reaction Rh(EtCp)(cod)* → Rh(cod)* + (EtCp)* on Rh(111) precovered with 7.6 O per nm², 1.57 nm² cell, cod: 1,5-cyclooctadiene / r2SCAN+rVV10//rev-vdW-DF2 (remark: the same calculation in rev-vdW-DF2 missed its lab check on clean surfaces' barriers; the layer has a lower arrangement that the search missed; the layer rearranges into a higher form than its reference, and a lower one may exist; the search may have missed a lower arrangement of the layer; any barrier to entering the layer is left out; the saddle is mainly another motion than the bond's breaking; the slab's lower magnetic state isn't used) / energy of the transition state relative to the gas-phase reactant -0.60 eV